Relaxed structures from a DFT study of the gas-phase protolysis B(CH3)2(OCH3) + CH3OH → B(CH3)(OCH3)2 + CH4

They can include metastable forms and fragments. Learned potentials proposed many of the starting structures.

A free molecule (1 B, 3 C, 9 H and 1 O atoms, singlet), relaxed in ωB97X-D3(BJ):
14
pbc="F F F"
C -1.628 0.568 -1.112
H -1.238 1.592 -1.233
H -2.217 0.308 -2.003
H -2.29 0.545 -0.231
O -0.575 -0.375 -0.994
B 0.336 -0.314 0.023
C 0.257 0.825 1.121
H -0.713 0.806 1.648
H 1.052 0.743 1.877
H 0.332 1.826 0.661
C 1.451 -1.428 0.039
H 2.453 -0.965 0.009
H 1.413 -1.991 0.988
H 1.369 -2.141 -0.795
